DFT results

| crystal | space group | functional | mass density [g/cm3] | formation energy ΔE_cp relative to the most competing phases [meV per atom] | DOS at the Fermi level [per eV per atom] |
|---|---|---|---|---|---|
| TmMgGa | P-62m | r2SCAN | 6.74 | -38 | 0.11 |